Simulation summary

B2 RhTi, r2SCAN structure / r²SCAN (remark: the lattice has imaginary phonons at 295 K in one or more functionals) / areal ballistic conductance for transport normal to the (001) plane 1.38 ×10¹⁵ S/m² / areal ballistic conductance for transport normal to the (110) plane 1.40 ×10¹⁵ S/m² / areal ballistic conductance for transport normal to the (111) plane 1.42 ×10¹⁵ S/m²
Si dangling bond back-bonded to two N and one O near the Si₂N₂O/Si(001) interface, 3.5 Å into the amorphous Si2N2O from interface 1, total charge 0, reaction: Si• + H2O → Si-OH + H / r²SCAN (remark: one path at one site in one model; the released atom ends up bonded, not free; only H's modes are counted; not checked against measurements) / ZPE correction to the forward barrier (H) -0.182 eV / zero-point energy of the transition state minus that of the reactant state, with deuterium -0.129 eV / ZPE(transition state) − ZPE(final state) for hydrogen -0.003 eV / zero-point vibrational energy correction to the reverse activation barrier, deuterium isotope -0.002 eV / ZPE(final state) − ZPE(initial state), H isotope -0.180 eV / ΔE_ZPE (reaction, D) -0.127 eV
the reaction SiN(C(CH3)(NCH3))(CH3)* → Me-amd* + Si* on Ni(111), Me-amd: N,N'-dimethylacetamidinate / harmonic transition-state theory on optB88-vdW//rev-vdW-DF2 (remark: the same calculation in rev-vdW-DF2 missed its lab check on barriers) / log₁₀ of the forward rate constant k_f (s⁻¹) at 200 °C 9.2 / log₁₀ of the forward rate constant k_f (s⁻¹) at 300 °C 9.7 / log₁₀ of the forward rate constant k_f (s⁻¹) at 400 °C 10.1 / log10(k_rev/s⁻¹) at 300 °C, per site at unit coverages 10.6
HfO₂ (polar orthorhombic, Pca2_1) co-doped with Gd on 12.5% and Si on 6.25% of cation sites, with charge-compensating vacancies on 3.12% of the O sublattice, stress-free, one quasi-random Hf26Gd4Si2O62 cell, single domain, axis 1 the long one and 3 along the polarization as counted from fluorite / DFT-LDA (remark: not checked against measurements; the polar phase is strongly distorted; functionals disagree widely) / d33 -2.8 pm/V / d33,f of a substrate-clamped film along the c axis -4.38 pm/V
gas-phase reaction [NbCl5]2 → 2 NbCl5 / a collision-limit estimate on ωB97M-V//PBE0-D3(BJ) (remark: not checked against measurements) / upper-limit estimate of log10(k_∞ / s⁻¹) at T = 200 °C 12.8
an interstitial O2 molecule in amorphous In-Ga-Zn oxide (In:Ga:Zn = 5:1:6), mean over sites beside voids, Fermi level at the conduction band minimum, against O2 gas / HSE06 (relaxed in HSE06) (remark: a learned potential made the glass; not checked against measurements, and a related check on crystals missed; without dispersion) / formation energy in charge state 0 1.23 eV / formation energy in charge state -1 0.53 eV
initially bare TiN(100), after replacing 8.4 N per nm² by O, removal of one surface atom as Ti(g), 0.71 nm² cell / rev-vdW-DF2//r²SCAN+rVV10 (remark: not checked against measurements; an upper bound) / lowest-energy removal cost among the sites examined, any ligands taken off the surface 6.81 eV
bare molybdenum(110), reaction C4H10N* → C4H9* + HN* at a full inhibitor layer of butylamine (bound by BuNH2 → C4H10N* + ½ H2; 5.9 per nm²), 1.54 nm² cell / r²SCAN+rVV10 / N–C separation at the saddle point for the bond that breaks 2.05 Å / lower bound for the imaginary normal-mode frequency of the first-order saddle point 560 cm⁻¹ / ZPE correction to the barrier -0.13 eV
the product complex of the gas-phase abstraction RuCl2(CO)3 + SiH3 → RuCl(CO)3 + SiH3Cl, doublet / ωB97X-D3(BJ) / relative entropy at 298 K and 1 bar (vs. separated reactants) -138.1 J/(mol K) / net charge of the first reactant fragment from Hirshfeld population analysis -0.14 e / sum of atomic spin populations over the first reactant 0.99
disilicon dinitride oxide (space group Cmc2₁), Al_{Si} center, charge 0, spin 1/2, about C1 symmetry, nucleus: O with 1 Si at 1.59 Å and 1 Al at 1.69 Å, 2.88 Å from the atom with the most spin / PBEsol on HSE06 geometries / ¹⁷O Fermi contact term 0.10 MHz / ¹⁷O axial hyperfine parameter b with A∥ = a + 2b -5.12 MHz / eQV_zz/h at the ¹⁷O nucleus -2.97 MHz / site spin magnetisation (Voronoi-cell integration) 0.031 electrons
amorphous MoO3 with 4.1 OH per nm² (a model of molybdenum's native oxide), reaction O-H* + HfCl4 → O-HfCl3* + HCl at a full inhibitor layer of (dimethylamino)trimethylsilane (bound by SiMe3(NMe2) + H* → SiC3H9* + C2H7N; 2.7 per nm²), 1.46 nm² cell / optB88-vdW//r²SCAN+rVV10 (remark: not checked against measurements; a surface atom is drawn up, over an unknown barrier; from a constrained structure, not a true saddle; one patch of a glass that a learned potential made; the products lie above the transition state) / transition-state energy relative to the separated reactants -0.48 eV / TS energy on the inhibited surface relative to that on the uninhibited surface, each at its best site 0.18 eV
180° domain wall parallel to (314̄0) in SiC (wurtzite, P6_3mc), an IDB* with a kink every 3½ cells, whose step moves those kinks, at -4% biaxial strain across the polar axis / r²SCAN+rVV10 (remark: this method missed its lab check) / excess length normal to the domain wall 2 pm